PrAgGa2Al in I-4m2 was studied in GGA-PBEsol, where its net moment equals 0.4 μB/atom.

CoFe$_4$ in C2/m was studied in AM05 (remark: doubtful), where its net moment equals 0.5 μB/atom.

NiZrF6 in Fm-3m (+1.5% biaxial strain in the (001) plane, other dimensions held) was studied in AM05, where its net moment equals 0.2 μB/atom.

Within rVV10, 1T-VSe2 in P-3m1 (+2% uniaxial strain along [0001], other dimensions held) is found to have a net moment of 0.3 μB/atom.

Within r2SCAN meta-GGA, Ti6In2ON in Fm-3m is found to have a net moment of 0.5 μB/atom.

Within HISS, FeMn$_4$ in I4/m (at 12 GPa) is found to have a net moment of 0.0 μB/atom.

Within HSE06 hybrid DFT, NbAgCo$_4$ in F-43m (on the lattice of NbAgCu4) is found to have a net moment of 0.9 μB/atom.

La$_2$FeAlO$_6$ in I4/m (+3% biaxial strain in the (001) plane) was studied in optB86b-vdW+SOC (remark: not the ground state), where its net moment equals 0.5 μB/atom.

hcp Co was studied in DFT-LDA, where its net moment equals 1.6 μB/atom. Experiment gives it a saturation moment per atom of 1.715 μB (hexagonal, near 0 K).

Within PBEsol+U, NiY$_2$SiO$_6$ in R-3 is found to have a net moment of 0.2 μB/atom.

Cd$_2$Fe$_3$Si in R-3m (+2.4% biaxial strain in the (0001) plane) was studied in r2SCAN+SOC, where its net moment equals 1.3 μB/atom.

Within PBEsol+SOC, Mn$_2$Pb in P6$_3$/mmc is found to have a net moment of 2.0 μB/atom.

TiPdNiGa in F-43m (on the lattice of TiPdNiAl) was studied in LDA (VWN), where its net moment equals 0.0 μB/atom.

Y$_3$MoO$_6$ in R-3 was studied in WC, where its net moment equals 0.3 μB/atom.

Within SCAN+rVV10, Hf$_2$TiMnAl$_3$ in P6mm (remark: doubtful) is found to have a net moment of 0.3 μB/atom.

Ca$_4$Pt$_2$FeNiN$_2$ in I4/mmm (+1.6% biaxial strain in the (001) plane, other dimensions held) was studied in r2SCAN+rVV10, where its net moment equals 0.2 μB/atom.

Within GGA-PBEsol, MnFe$_2$Ni in I4/mmm (-1% biaxial strain in the (001) plane) (remark: doubtful) is found to have a net moment of 0.5 μB/atom.

Within MGGAC, Cs$_2$CaMnBr$_6$ in P-3m1 is found to have a net moment of 0.5 μB/atom.

Within GGA-PBEsol, Cs$_2$LiMoF$_6$ in Fm-3m is found to have a net moment of 0.3 μB/atom.

FePt5 in Cmmm was studied in PBEsol+SOC, where its net moment equals 0.7 μB/atom.

Co$_2$NiRu$_5$ in I4/mmm was studied in GGA-PBEsol, where its net moment equals 0.1 μB/atom.

MnRh$_2$Al$_3$ in P4/mmm (on the lattice of MnCo2Al3) was studied in r2SCAN meta-GGA, where its net moment equals 0.3 μB/atom.

Ti$_2$Co in I4/mmm (at 8 GPa) was studied in DFT-LDA, where its net moment equals 0.0 μB/atom.

Within HISS, Co$_3$PdC in Pm-3m is found to have a net moment of 1.3 μB/atom.